Calculated properties

* HfZr3Se6Te2 (space group P3m1, no. 156): r2SCAN+D3(BJ) E_f -1.4 eV per atom
* Ba2Ir2Al7In (space group P2/m, no. 10): mBEEF (remark: doubtful: it includes the strain energy of another functional's geometry) E_f -0.5 eV per atom
* La3GeN (space group Pm-3m, no. 221): HSE06 hybrid DFT (remark: doubtful: it includes the strain energy of another functional's geometry) E_f -1.0 eV per atom
* C5As4 (space group R3c, no. 161): rev-vdW-DF2 E_f 1.4 eV per atom
* cadmium sulphide (space group P3m1, no. 156): DFT-LDA (remark: doubtful: it includes the strain energy of another functional's geometry) E_f -0.7 eV per atom; vs lab value: CdS (α, wurtzite, P63mc): formation enthalpy -34.5 kcal/mol, or -0.748 eV/atom (298 K)
* Pb4Zn2N2AsP (space group Pm, no. 6): mBEEF (remark: doubtful: it includes the strain energy of another functional's geometry) E_f 0.2 eV per atom
* Cd5S2SeTe2 (space group Cm, no. 8): BLYP+D3(BJ) E_f -0.5 eV per atom
* CuCd2GaSe4 (space group Pmn21, no. 31): DFT-LDA (remark: doubtful: it includes the strain energy of another functional's geometry) E_f -0.5 eV per atom
* ScSb2O4Cl (space group P4/mmm, no. 123): GGA-PBEsol E_f -2.1 eV per atom
* TaW2Mo5 (space group P42/mmc, no. 131): GGA-PBEsol E_f -0.1 eV per atom
* ordered WTe1.25S0.75 (space group Cm, no. 8): PET-OMat-S (machine-learned potential) (remark: doubtful: it includes the strain energy of another functional's geometry) E_f -0.3 eV per atom
* Au3AlSbP (space group P21/m, no. 11): r2SCAN meta-GGA (remark: doubtful: it includes the strain energy of another functional's geometry) E_f 0.0 eV per atom